First-principles data

Task: estimate the DFT (PBEsol) result for an isolated sheet of zirconium diselenide.
Answer: mean NN distance 2.673 Å, thickness t measured between outermost atomic centres 3.160 Å, cell length a 3.734 Å and average of the 6 shortest interatomic distances from the Zr site 2.673 Å

Task: estimate the PET-OMat-S (machine-learned potential) result for SiGe (P-6m2) (+1% uniaxial strain along [11-20]).
Answer: E_strain 0.799 meV per atom and uniaxial stress σ (positive in tension) 1.221 GPa